Calculated properties

PBEsol gives ordered Ga₀.₇₅Al₀.₂₅P (Pm) a static permittivity of 11.9.

PBEsol predicts that wurtzite GaP (P63mc) (at 1 GPa) has a static permittivity of 12.2. Experiment gives GaP (zincblende, F-43m) at ambient pressure a static permittivity of 11.1 (298 K).

r2SCAN gives Ba₃CaO₉Ta₂ (P-3m1) (remark: doubtful: two programs disagree under PBEsol) a static permittivity of 45.1. In experiments on it, the static permittivity is 30 (perovskite, ceramic, microwave, 7 GHz).

PBEsol predicts that CaFO (C2/m) has a static permittivity of 8.5.

PBEsol predicts that FInMoO₄ (C2/m) (+3% uniaxial strain parallel to [001]) has a static permittivity of 6.1.

PBEsol gives O₁₂Pb₃Sr₄Zr (P-1) (biaxial ε_∥ = +0.8%, (010) plane) a static permittivity of 28.0.

PBEsol predicts that Cu₃PS₄ (Pmn2₁) (biaxial ε_∥ = -1.6%, (001) plane) (remark: doubtful) has a static permittivity of 11.3.

r2SCAN gives AgBaS₂ScSe (Cmcm) a static permittivity of 27.6.

r2SCAN gives In₂MgO₆Si (R-3) a static permittivity of 21.7.

PBEsol predicts that ordered In₀.₅GaAl₀.₅O₃ (R-3) has a static permittivity of 13.6.

PBEsol predicts that monoclinic AlNbO4 (C2/m) (+3% uniaxial strain along [010], other dimensions held) has a static permittivity of 15.8. Experimentally, unstrained AlNbO4 (C2/m) has a static permittivity of 12 (ceramic, microwave frequency).

PBEsol predicts that Al₆As₂P₃Sb (P-4m2) (remark: doubtful) has a static permittivity of 11.5.

r2SCAN gives Ga₂N₃Sc (Imm2) a static permittivity of 11.1.

PBEsol predicts that La2Y2O4TeSe (Amm2) has a static permittivity of 26.6.

r2SCAN predicts that BrClH₂O₂PbSr (Cm) (+2% uniaxial strain parallel to [100]) has a static permittivity of 12.4.

PBEsol gives Mg₄N₆NbP (Cm) (using the Mg₄AsPN₆ cell parameters) a static permittivity of 10.0.